DFT results

rev-vdW-DF2 gives SiH2I2 adsorbed on Si-terminated CoSi2(111) with 16.1 × 10¹⁴ atoms/cm² of predeposited Si (cell cross-section 1.12 nm^2) a net Bader charge of the adsorbate of 0.00 e, an adsorption-induced work function shift Δφ of -0.29 eV and a largest harmonic frequency of the adsorbed species of 2186 1/cm.
rev-vdW-DF2 gives cyclo[CCCHCHCH] adsorbed on Al-terminated γ-TiAl(110) a net Bader charge of the adsorbate of -2.31 e, a work function change upon adsorption at one adsorbate per 1.37 nm² of -0.36 eV and a largest harmonic frequency of the adsorbed species of 3128 1/cm.
r2SCAN+rVV10 gives (1,5-cyclooctadiene)(ethylcyclopentadienyl)iridium adsorbed on bare Ir(111) (coverage 0.63 per nm², intact) a net Bader charge of the adsorbate of 0.20 e and a ΔWF on adsorption of -1.20 eV.
rev-vdW-DF2 gives CNH2 adsorbed on Ni-terminated δ-Ni2Si(100) (axes b < a < c) a net Bader charge of the adsorbate of -0.85 e, a work function change upon adsorption at one adsorbate per 1.05 nm² of -0.80 eV and a largest harmonic frequency of the adsorbed species of 3439 1/cm.
rev-vdW-DF2 gives CHNH adsorbed on Ru(0001) a net Bader charge of the adsorbate of -0.48 e, a work function change upon adsorption at one adsorbate per 1.02 nm² of -0.58 eV and a largest harmonic frequency of the adsorbed species of 3341 1/cm.
r2SCAN+rVV10 predicts that trimethyl(pyrrolidino)silane adsorbed on hydroxylated monoclinic HfO2(-111), with 2.3 terminal OH and 2.3 bridging OH per nm² (non-dissociative adsorption, θ = 0.76 nm⁻²) has a net Bader charge of the adsorbate of 0.07 e and an adsorption-induced change in vacuum level, ΔE_vac of -0.67 eV.
rev-vdW-DF2 predicts that the CH2CH2CH2CHCHCH ring adsorbed on W(110) has a net Bader charge of the adsorbate of -0.96 e, a work function change upon adsorption at one adsorbate per 1.14 nm² of -0.84 eV and a largest harmonic frequency of the adsorbed species of 2969 1/cm.
r2SCAN+rVV10 predicts that HfCp(NMe2)3 adsorbed on 4H-SiC(0001), with one H on each top Si atom (coverage 1.02 per nm², intact) has a net Bader charge of the adsorbate of -0.01 e and an adsorption-induced change in vacuum level, ΔE_vac of -0.08 eV.
rev-vdW-DF2 predicts that BN(CH3)2_ads on molybdenum (111) has a net Bader charge of the adsorbate of -0.64 e, a work function change upon adsorption at one adsorbate per 1.2 nm² of -0.51 eV and a largest harmonic frequency of the adsorbed species of 3014 1/cm.
r2SCAN+rVV10 gives EtOH adsorbed on Si(111), with one H on each top Si atom (non-dissociative adsorption, θ = 0.87 nm⁻²) a net Bader charge of the adsorbate of -0.02 e and an adsorption-induced change in vacuum level, ΔE_vac of -0.06 eV.
r2SCAN+rVV10 predicts that H2O adsorbed on amorphous SiO2 with 4.1 OH per nm² (coverage 0.69 per nm², intact) (remark: one small patch, and a learned potential made the glass; the surface is metastable, as it has a lower form) has a net Bader charge of the adsorbate of 0.03 e and an adsorption-induced change in vacuum level, ΔE_vac of 0.25 eV.
rev-vdW-DF2 predicts that AlH3(N(CH3)3) adsorbed on Al/Ni-terminated NiAl(110) precovered with 12.8 Al per nm² (cell cross-section 0.94 nm^2) has a net Bader charge of the adsorbate of -0.52 e, an adsorption-induced work function shift Δφ of -1.18 eV and a largest harmonic frequency of the adsorbed species of 3050 1/cm.
r2SCAN+rVV10 predicts that MeNCH2 adsorbed on bare Cu(111) (coverage 1.14 per nm², intact) has a net Bader charge of the adsorbate of 0.04 e and a ΔWF on adsorption of -1.30 eV.
r2SCAN+rVV10 predicts that H2 adsorbed on bare β-Ga2O3(010) (coverage 0.73 per nm², intact) (remark: the surface is metastable, as it has a lower form; at best metastable, as a reacted form is lower in r2SCAN+rVV10) has a net Bader charge of the adsorbate of 0.03 e and an adsorption-induced change in vacuum level, ΔE_vac of -0.15 eV.
rev-vdW-DF2 predicts that NH2NH on the (111) surface of rhodium precovered with 4.0 NH species per nm² (cell cross-section 1.01 nm^2) has a net Bader charge of the adsorbate of -0.19 e, an adsorption-induced work function shift Δφ of -0.91 eV and a largest harmonic frequency of the adsorbed species of 3366 1/cm.
r2SCAN+rVV10 predicts that trimethyl(pyrrolidino)silane adsorbed on bare Cu2O(111) (coverage 0.81 per nm², intact) has a net Bader charge of the adsorbate of 0.09 e and an adsorption-induced change in vacuum level, ΔE_vac of -1.14 eV.
r2SCAN+rVV10 predicts that SiH2(NMe2)2 adsorbed on hydroxylated monoclinic ZrO2(-111), with 4.5 bridging OH per nm² (non-dissociative adsorption, θ = 0.75 nm⁻²) (remark: a bond of the surface opens) has a net Bader charge of the adsorbate of 0.29 e and an adsorption-induced change in vacuum level, ΔE_vac of -0.14 eV.
rev-vdW-DF2 gives Al(CH3CH(CH2)CH3)3F adsorbed on the Al-terminated RuAl(100) surface a net Bader charge of the adsorbate of -1.12 e, a work function change upon adsorption at one adsorbate per 1.61 nm² of 0.32 eV and a largest harmonic frequency of the adsorbed species of 2998 1/cm.
r2SCAN+rVV10 gives ZrCp(NMe2)3 adsorbed on β-Si3N4(0001) with 6.0 OH and 6.0 NH per nm² (non-dissociative adsorption, θ = 0.67 nm⁻²) (remark: the surface is metastable, as it has a lower form; at best metastable, as a reacted form is lower in r2SCAN+rVV10) a net Bader charge of the adsorbate of 0.04 e and an adsorption-induced change in vacuum level, ΔE_vac of -0.54 eV.
rev-vdW-DF2 gives CH adsorbed on the silicon-terminated (112) face of tetragonal MoSi2 already carrying 7.3 silicon adatoms per square nanometer (cell cross-section 1.24 nm^2) (remark: the search may have missed a lower arrangement of the layer) a net Bader charge of the adsorbate of -1.94 e, an adsorption-induced work function shift Δφ of -0.15 eV and a largest harmonic frequency of the adsorbed species of 3009 1/cm.
rev-vdW-DF2 predicts that CH3O adsorbed on the Si/Ti-terminated Ti5Si3(0001) surface (remark: the program warned about an electronic state) has a net Bader charge of the adsorbate of -0.71 e, a work function change upon adsorption at one adsorbate per 1.44 nm² of -0.40 eV and a largest harmonic frequency of the adsorbed species of 2981 1/cm.
rev-vdW-DF2 predicts that CH2C(N)N adsorbed on Ni/Si-terminated NiSi(111) has a net Bader charge of the adsorbate of -2.71 e, a work function change upon adsorption at one adsorbate per 1.16 nm² of -0.31 eV and a largest harmonic frequency of the adsorbed species of 3069 1/cm.
r2SCAN+rVV10 gives TiCl4 adsorbed on the clean TiN(100) surface (non-dissociative adsorption, θ = 0.86 nm⁻²) a net Bader charge of the adsorbate of -0.97 e and a ΔWF on adsorption of 1.22 eV.
r2SCAN+rVV10 gives SiHCl3/Ge(100)-(2×1)-Cl (one Cl bonded to each dimer atom) (non-dissociative adsorption, θ = 0.78 nm⁻²) a net Bader charge of the adsorbate of 0.00 e and an adsorption-induced change in vacuum level, ΔE_vac of 0.22 eV.
rev-vdW-DF2 gives SiFN(CH3)2 adsorbate on TaSi2(10-12), Si-terminated a net Bader charge of the adsorbate of -0.63 e, a work function change upon adsorption at one adsorbate per 1.53 nm² of -0.45 eV and a largest harmonic frequency of the adsorbed species of 3033 1/cm.
rev-vdW-DF2 gives COOH adsorbed on the Co/Si-terminated CoSi(100) surface a net Bader charge of the adsorbate of -0.69 e, a work function change upon adsorption at one adsorbate per 1.17 nm² of 0.05 eV and a largest harmonic frequency of the adsorbed species of 3611 1/cm.
rev-vdW-DF2 gives AlH(EtCp) adsorbed on Al/Ir-terminated IrAl(110) a net Bader charge of the adsorbate of 0.29 e, a work function change upon adsorption at one adsorbate per 1.02 nm² of -0.84 eV and a largest harmonic frequency of the adsorbed species of 3059 1/cm.
rev-vdW-DF2 predicts that TaH(CH3)3Cl adsorbate on Al3Ta(110), Al-terminated has a net Bader charge of the adsorbate of -1.84 e, a work function change upon adsorption at one adsorbate per 1.4 nm² of -0.18 eV and a largest harmonic frequency of the adsorbed species of 3011 1/cm.
r2SCAN+rVV10 predicts that Hf(NEtMe)4 adsorbed on bare β-Mo2N(001) (non-dissociative adsorption, θ = 0.69 nm⁻²) (remark: the surface is metastable, as it has a lower form) has a net Bader charge of the adsorbate of -0.39 e and a ΔWF on adsorption of -1.11 eV.
r2SCAN+rVV10 gives adsorbed I2 on hydroxylated alpha-Al2O3(0001), 15.3 bridging OH/nm² (non-dissociative adsorption, θ = 0.73 nm⁻²) a net Bader charge of the adsorbate of -0.10 e and an adsorption-induced change in vacuum level, ΔE_vac of 0.86 eV.
rev-vdW-DF2 predicts that CH3CH2CH2C adsorbed on Si-terminated ZrSi2(021) (axes c < a < b) has a net Bader charge of the adsorbate of -1.70 e, a work function change upon adsorption at one adsorbate per 0.92 nm² of -0.47 eV and a largest harmonic frequency of the adsorbed species of 3010 1/cm.
rev-vdW-DF2 gives AlH3Br adsorbate on Al3Ti(110), Al-terminated (remark: some starts fell apart, so it may be short-lived) a net Bader charge of the adsorbate of -1.80 e, a work function change upon adsorption at one adsorbate per 1.4 nm² of 0.32 eV and a largest harmonic frequency of the adsorbed species of 1299 1/cm.